First-principles data

(110)Si/SiO₂ structure, Si atom (bonded to 1 O at 1.72 Å, 1 H at 1.73 Å and 3 Si at 2.32 to 2.36 Å; bonded to the added H; 1.2 Å into the Si from the interface) at interstitial H (charge -1; 2.6 Å into the Si from the interface) in a stack by PBEsol ΔSCF on HSE06 geometries (remark: atoms' shifts narrowly missed their lab check; one small model of the interface; the frozen core made Si's shifts 12% too large in test molecules) -> Si 2p XPS chemical shift from the mean binding energy inside the defect-free silicon -0.19 eV, initial-state part of ΔE_B(Si 2p) w.r.t. the mean E_B of interior sites in the Si with the defect absent -0.47 eV, Si 2p BE shift due to core-hole screening, relative to the mean line inside the Si in the absence of the defect 0.28 eV